Computed values

## Cu (111), bare, reaction C8H17S* + H2 → OctSH + H* at a full inhibitor layer of 1-octanethiol (bound by OctSH → C8H17S* + ½ H2; 6.1 per nm²), 1.48 nm² cell, gas at 10 Pa
transition-state theory on r²SCAN+rVV10 results
remark: this method missed its lab check on layers' densities and losses; a higher saddle may lie on the way
log10 of the reverse rate constant in s⁻¹ (250 °C): 10.2
log10 of the reaction probability per collision (250 °C): -18.1

## bare Ru(0001), reaction C7H18NSi* + H2 → SiMe3(NEt2) + H* at a full inhibitor layer of (diethylamino)trimethylsilane (bound by SiMe3(NEt2) → SiC7H18N* + ½ H2; 1.9 per nm²), 1.57 nm² cell, gas at 10 Pa
transition-state theory on rev-vdW-DF2//r²SCAN+rVV10 results
remark: r2SCAN+rVV10 missed its lab check on layers' densities and losses; the saddle covers only part of the step
log10 of the reverse rate constant in s⁻¹ (250 °C): 9.1
log10 of the reaction probability per collision (250 °C): -2.6